{"formula": "3C-SiC", "sg": "F-43m", "case": "Si_i center, M_tot = 0 μ_B at q = +4, M_tot = 1 μ_B at q = +3", "xc": "DD-r2SCAN", "remark": "such barriers missed their lab check, and real ones can be far lower", "Marcus barrier height for electron trapping at the defect with charge +4 [eV]": 1.05}
{"formula": "α-quartz SiO2", "sg": "P3221", "case": "B_i center, net magnetization 0 μB (q = -1), 1 μB (q = -2), metastable geometry for q = -2", "xc": "r²SCAN", "remark": "from an extrapolated curve; such barriers missed their lab check, and real ones can be far lower", "Marcus barrier height for electron trapping at the defect with charge -1 [eV]": 0.30}
{"formula": "alpha-Ge", "case": "nearest-neighbor In_Ge–In_Ge pair, M_tot = 0 μ_B at q = 0, M_tot = 1 μ_B at q = -1", "xc": "DD-r2SCAN", "remark": "the pair isn't bound at some charges; such barriers missed their lab check, and real ones can be far lower", "Marcus barrier height for electron trapping at the defect with charge 0 [eV]": 0.32, "E_b (Marcus), hole capture, q = -1 [eV]": 0.03}
{"formula": "cubic diamond (C)", "case": "nearest-neighbor Al_C–H_i pair, M_tot = 0 μ_B at q = 0, M_tot = 1 μ_B at q = -1", "xc": "r²SCAN", "remark": "the pair isn't bound at some charges; one vibration describes it poorly; from an extrapolated curve; such barriers missed their lab check, and real ones can be far lower", "Marcus barrier height for electron trapping at the defect with charge 0 [eV]": 0.24}
{"formula": "wurtzite AlN", "case": "Re_Al center, net magnetization 5 μB (q = -1), 4 μB (q = -2), metastable geometry for q = -2", "xc": "DD-r2SCAN", "remark": "the carrier changes its orbital on the way; such barriers missed their lab check, and real ones can be far lower", "Marcus barrier height for electron trapping at the defect with charge -1 [eV]": 0.00}
{"formula": "wurtzite GaN", "sg": "P63mc", "case": "Cd on Ga's site next to a vacancy of Ga, net spin 2 μB at charge -2 and 1 μB at charge -3", "xc": "HSE06", "remark": "the pair isn't bound at some charges; the carrier changes its orbital on the way; such barriers missed their lab check, and real ones can be far lower", "Marcus barrier height for electron trapping at the defect with charge -2 [eV]": 0.12, "E_b (Marcus), hole capture, q = -3 [eV]": 1.01}
{"formula": "monoclinic Ga2O3", "case": "Se_O center, O site with Ga coordination number 3 and average bond distance 1.91 Å, supercell moment 0 μB for charge +2, 1 μB for charge +1", "xc": "DD-r2SCAN", "remark": "a lower electronic state was found; one charge is never the lowest (negative U); one vibration describes it poorly; such barriers missed their lab check, and real ones can be far lower", "Marcus barrier height for electron trapping at the defect with charge +2 [eV]": 0.03}
{"formula": "diamond cubic Si", "sg": "Fd-3m", "case": "As on Si's site next to interstitial Si, net spin 1 μB at charge 0 and 0 μB at charge -1", "xc": "DD-r2SCAN", "remark": "it has rearranged away from the named sites; other motions may carry the capture; one vibration describes it poorly; such barriers missed their lab check, and real ones can be far lower", "Marcus barrier height for electron trapping at the defect with charge 0 [eV]": 0.14, "E_b (Marcus), hole capture, q = -1 [eV]": 0.85}
{"formula": "HfZrO4", "sg": "Pc", "case": "Rh_Hf center, net magnetization 0 μB (q = -3), 1 μB (q = -4), metastable geometry for q = -3", "xc": "HSE06", "remark": "it has rearranged away from the named sites; one charge is never the lowest (negative U); the host also self-traps holes; such barriers missed their lab check, and real ones can be far lower", "E_b (Marcus), hole capture, q = -4 [eV]": 1.82}
{"formula": "monoclinic ZrO2", "sg": "P21/c", "case": "Ag on Zr's site, net spin 1 μB at charge +2 and 0 μB at charge +1, in a metastable form at charge +1", "xc": "HSE06", "remark": "the same atoms are lower as another defect; the host also self-traps holes; from an extrapolated curve; such barriers missed their lab check, and real ones can be far lower", "E_b (Marcus), hole capture, q = +1 [eV]": 0.12}
{"formula": "hexagonal La2O3", "sg": "P-3m1", "case": "C_O center, net magnetization 1 μB (q = +3), 2 μB (q = +2), metastable geometry for q = +2", "xc": "HISS", "remark": "one charge is never the lowest (negative U); a lower electronic state was found; the carrier changes its orbital on the way; the host also self-traps holes; such barriers missed their lab check, and real ones can be far lower", "E_b (Marcus), hole capture, q = +2 [eV]": 2.41}
{"formula": "rutile (TiO2)", "case": "Mo_Ti center, net magnetization 2 μB (q = 0), 3 μB (q = -1), metastable geometry for q = 0", "xc": "HSE06", "remark": "the carrier changes its orbital on the way; depends on the cell's size; the host also self-traps holes; such barriers missed their lab check, and real ones can be far lower", "E_b (Marcus), hole capture, q = -1 [eV]": 1.49}